DFT results

| crystal | symmetry | case | functional | remark | result |
|---|---|---|---|---|---|
| Mg3Pt12Ag | P4/mmm | neutral Pt vacancy (site 2 of 5), 32-atom cell | r²SCAN+SOC | - | density of states within about 0.4 eV of the Fermi level 0.749 states/eV per atom |
| In2Al2BAs2P3 | Cm | - | GFN1-xTB (tight binding) | - | volume 20.8 Å³ per atom |
| Pb5SnS5Te | P3m1 | - | M05-2X | - | calculated widest gap near the Fermi level 2.037 eV; calculated gap between filled and empty levels 2.037 eV |
| BaAg2BSe4 | I-42m | boron-site carbon (CB), substitution level 1/4 | r2SCAN meta-GGA | - | density of states within about 0.4 eV of the Fermi level 0.309 states/eV per atom |
| CsAgCl2 | P4/nmm | - | HSEsol | - | calculated smallest direct gap 3.834 eV |
| KAuBr6 | P-1 | neutral vacant potassium site (VK), 32-atom supercell | r2SCAN meta-GGA | - | mean outward shift of the defect site's first shell of neighbours -0.001 Å; largest shift of a host atom 0.189 Å |
| LiYI4 | P2/m | sheet, 1 layer | HSE06+D3 | - | cleavage energy 0.12 J/m² |
| Ta5Mn4Fe | P4/mmm | (110) surface, 8.6 Å thick film | DFT (PBEsol) | - | density of states within about 0.2 eV of the Fermi level 0.890 states/eV per atom; spin polarisation near the Fermi level -16.84 %; largest spin moment on one atom 1.057 μB |
| HfNbNiSi2 | C2/m | - | N12 | - | density of states within about 0.2 eV of the Fermi level 0.527 states/eV per atom |
| Sn4Hg2SeS2Te3 | Pm | - | GW (G0W0@r²SCAN) | - | calculated band gap 0.73 eV |
| CsZn4P3 | P4/mmm | - | evGW0@r²SCAN | - | calculated widest gap near the Fermi level 0.965 eV; calculated gap between filled and empty levels 0.965 eV |
| InSb3S6 | Cmc21 | - | sX-LDA | - | calculated band gap 1.69 eV |
| Sc5Si6 | P2/m | scandium-site zirconium (ZrSc) (site 2 of 3), substitution level 1/20 | r2SCAN meta-GGA | - | substitution energy -0.17 eV |
| FeRhPdZn | F-43m | (110) surface, 8.4 Å film | HISS | - | density of states within about 0.2 eV of the Fermi level 0.141 states/eV per atom; largest spin moment on one atom 3.619 μB |
| ordered InP0.5As0.5 | Cm | (010) surface, 6.3 Å thick film | HSE06 hybrid DFT | - | calculated band gap 1.12 eV |
| Sb2AsTeS | C2/m | - | HSEsol | - | calculated band gap 0.39 eV |
| AlB2-type YB2 | P6/mmm | V substituting for Y, 1 in 8 | r2SCAN meta-GGA | - | lattice constant a 3.255 Å; lattice constant c 3.780 Å; mean distance from the doped site to its 12 nearest neighbours 2.577 Å; change in volume per atom -4.803 % |
| BaCu2PdO4 | Ama2 | - | r2SCAN meta-GGA | - | energy of formation -1.13 eV per atom |
| CaAu2In2 | P-1 | Tl substituting for In (5-fold site), 1 in 12 | r²SCAN+SOC | - | density of states within about 0.4 eV of the Fermi level 0.297 states/eV per atom |
| CaPt6B2 | P-31m | neutral interstitial carbon (C_i), 27-atom supercell | r2SCAN meta-GGA | - | density of states within about 0.4 eV of the Fermi level 0.250 states/eV per atom |
| Al6NP4As | Pm | neutral vacant phosphorus site (VP) (site 1 of 4), 24-atom supercell | HSE06 hybrid DFT | - | calculated gap between filled and empty levels 0.000 eV |
| NiAuSn4 | P21/c | (001) surface, 9.9 Å thick film | r²SCAN+rVV10 | - | surface energy 0.56 J/m² |
| Rh2Pt | I4/mmm | (100) surface, 5.4 Å film | mBEEF | doubtful: it includes the strain energy of another functional's geometry | surface energy 2.35 J/m² |
| Sr2Cu3InSn4 | C222 | strontium-site yttrium (YSr), substitution level 1/6 | r2SCAN meta-GGA | - | density of states within about 0.4 eV of the Fermi level 0.276 states/eV per atom |